Computed values

r2SCAN meta-GGA gives silver in place of an nickel atom in amorphous Ni50Ta50 (mean over sites) (remark: this method missed its lab check; a learned potential made the glass; only 2 sites gave a value; sites were chosen for an easy hop of the host's atom) a difference in vacancy-mediated diffusion activation energy from Ni self-diffusion, taken as barrier difference less vacancy binding energy of -0.32 eV. r2SCAN meta-GGA predicts that Ge impurity at the bcc-Mo Σ11(113)[1-10] STGB (substituting for Mo 2.0 Å from the boundary plane, one solute atom per 0.99 nm²) (remark: this method missed its lab check) has a segregation energy from substitutional solution in bulk molybdenum (negative when the solute is bound) of -0.48 eV. r2SCAN+rVV10 predicts that the band of the wag of NH2 bonded to two Hf (2 modes per cell) at the reacting site after the step N-H* + HfCl4 → N-HfCl3* + HCl on aminated monoclinic HfO2(001), with 3.8 bridging NH2 and 3.8 bridging OH per nm² (1.1 nm² cell) (remark: such values missed their lab check in r2SCAN+rVV10; the product may have lower forms) has a harmonic wavenumber of the lowest mode in the band of 796 1/cm, an upper end of the band's harmonic frequency range of 805 1/cm, a band position in the harmonic approximation with the electric vector perpendicular to the surface of 805 1/cm and a harmonic vibrational wavenumber for polarisation in the surface plane of 798 1/cm. HSE06 hybrid DFT gives F_O in amorphous In-Ga-Zn-O (In:Ga:Zn = 3:1:2) (remark: a learned potential made the glass; not checked against measurements; the sites that gave a value needn't be typical; some of the neutral vacancies are shallow in r2SCAN, and may ionise in a larger cell) a standard deviation over sites of the Fermi level, counted upwards from the conduction band minimum, at which the ion takes two electrons and parts into a neutral O vacancy and a distant ion (charge +1) of 0.30 eV. DFT-LDA predicts that wurtzite ZnS alloyed with Mg at 50% of the cation sites (stress-free, one quasi-random Zn24Mg24S48 cell, uniform polarization reversal through the layered hexagonal structure) has a spontaneous polarisation along c, taken as half the switched charge of 60.9 μC/cm². r2SCAN+rVV10 predicts that the reaction SbH2* → SbH* + H* (decomposition of an adsorbed fragment; the group's H moves to a surface Ge atom that is bonded to its site, and its Sb atom bonds to a surface Ge atom that is bonded to its site) at neighbouring atoms of two dimers in one row (Ge-SbH2 and Ge-H) on (001)-(2×1) surface of Ge, clean away from the reaction site (2.56 nm² cell) (remark: a state with two lone dangling bonds may have a lower, spin-polarized form) has a change in zero-point energy on reaction of 0.03 eV. HSE06-D3(BJ)//r2SCAN+rVV10 with a ωB97M-V cluster correction gives the etch step (*Si)2(*SiH)Si(NH2) + HBr(g) → (*Si)2SiBr(NH2) + *SiH2 (HBr breaking the Si-Si dimer bond) on silicon (100)-(2×1) surface whose dimers each carry one NH2 and one H, with NH2 always on the same side of the row (1.18 nm² cell) (remark: r2SCAN+rVV10 missed its lab check on barriers; a higher saddle may lie on the way; a proton is already shared or passed in the adsorbed state) an activation barrier relative to the adsorbed reactants of 1.67 eV. r2SCAN+rVV10 predicts that the point defect Mo(i) in GaAlSb2 [P-4m2] (an ordered alloy) (remark: the spin is unsure; a lower state may be missing) has a number of unpaired electrons in the +2 charge state of 2, a number of unpaired electrons in the +1 charge state of 1, a number of unpaired electrons in the 0 charge state of 0.0, a local magnetic moment on the Mo atom in charge state +2, within its PAW sphere of 1.43 Bohr magnetons and a local magnetic moment on the Mo atom in charge state +1, within its PAW sphere of 0.69 Bohr magnetons. r2SCAN meta-GGA gives a Zn atom (bonded to 4 O; 3.74 Å from the defect) at interstitial H (charge -1; as H on metal; nearest metals Zn at 1.7 Å, Ga at 1.7 Å, Zn at 2.7 Å, Zn at 3.0 Å and Zn at 3.1 Å) in amorphous gallium-zinc oxide (1:2 Ga:Zn) (remark: such values missed their lab check; a learned potential made the glass; usually not the lowest form at this charge) a QCC C_Q for Zn-67 of 32.0 MHz and an electric-field-gradient (EFG) asymmetry η of 0.14. HSE06-D3(BJ)//r2SCAN+rVV10 predicts that the ligand transfer F* + CH3COOH → CH3COO* + HF, which hands CH3COO to a top Li atom (originally bonded to 5 F) on LiF(100) surface (1.18 nm² cell) (remark: not checked against measurements) has an initial-state adsorption energy E_ads (negative values indicate binding) of -0.69 eV. optB88-vdW//rev-vdW-DF2 predicts that the reaction Ni(CH2CHCH2)(Cp)* → Ni(Cp)* + CH2CHCH2* on Ni/Si-terminated NiSi(111) precovered with 4.3 I per nm² (1.16 nm² cell) (remark: the same calculation in rev-vdW-DF2 missed its lab check on clean surfaces' barriers; the layer rearranges into a higher form than its reference, and a lower one may exist) has a forward barrier E_a,fwd, referenced to the adsorbed reactant of 1.09 eV. BEEF-vdW on rev-vdW-DF2 geometries predicts that an ordered monolayer of the amine C18H39N (R-NH2 → RNH2*, R = octadecyl) on bare Rh(111) (remark: this kind of calculation missed its lab check) has a packing density with the lowest energy per molecule among 4.02, 4.6 and 5.36 of 5.36 molecules/nm². r2SCAN with semicore states predicts that a Ga atom (bonded to 5 O at 1.90 to 2.02 Å) in amorphous indium-gallium oxide (1:5 In:Ga) (defect-free, quenched sample 5) (remark: such values missed their lab check; a learned potential made the glass) has a gallium-71 quadrupolar coupling C_Q of 15.7 MHz. HSE06 ΔSCF on r2SCAN geometries predicts that a hydroxyl's O at interstitial H (charge -1; with two electrons trapped on metals) in amorphous 1:4:1 indium-gallium-zinc oxide (remark: a learned potential made the glass; without the cell's charged background, about 0.2 eV higher per unit of positive charge; some sites may ionize in a larger cell; some sites aren't minima in HSE06; most sites include a lasting rearrangement of the glass; most sites are probably less stable than at charge +1) has an O 1s ⟨ΔE_b⟩ over the 4 sites with bonds to 1 In, 1 Ga and 1 Zn (zero at the mean O binding energy of the film without defects) of 0.97 eV. PBEsol with a finer k-mesh on r2SCAN+rVV10 geometries gives the short-circuited HfN(111)/wz-Ga0.67Sc0.33N(0001)/HfN(111) heterostructure with each electrode terminated by its N plane (8 cation planes thick, ordered alloy with zigzag chains of the rarer cation, rock-salt HfN strained to fit the film, abrupt single-domain model) (remark: the same calculation in HSE06 missed its lab check; an electrode reconstructed) a conduction-band offset from the electrode Fermi level (P away from the interface) of 2.50 eV, an electron injection barrier at the electrode to which the polarization points of 1.08 eV, a p-type SBH (polarization away from the interface) of 0.47 eV and a hole Schottky barrier height with polarization pointing toward the interface of 1.89 eV. transition-state theory on HSE06-D3(BJ)//r2SCAN+rVV10 with a ωB97M-V cluster correction predicts that the etch step (*O)3Si(OH) + H2O(g) → (*O)2Si(OH)2 + *OH (H2O breaking the Si-O back bond) on α-cristobalite SiO2(101) with 4.9 NH2 per nm² (1.63 nm² cell) (remark: r2SCAN+rVV10 missed its lab check on barriers; a higher saddle may lie on the way; the surface is metastable, as it has a lower form) has a log10 of the reaction rate per free site in s⁻¹ from the gas phase at 1 Torr and 25 °C of -19.9, a log10 of the reaction rate per free site in s⁻¹ from the gas phase at 1 Torr and 250 °C of -10.6, a log10 of the reaction rate per free site in s⁻¹ from the gas phase at 1 Torr and 600 °C of -5.5, a common logarithm of the rate coefficient in s⁻¹ for crossing the barrier from the adsorbed state at 25 °C of -16.6, a common logarithm of the rate coefficient in s⁻¹ for crossing the barrier from the adsorbed state at 250 °C of -4.0 and a common logarithm of the rate coefficient in s⁻¹ for crossing the barrier from the adsorbed state at 600 °C of 2.7.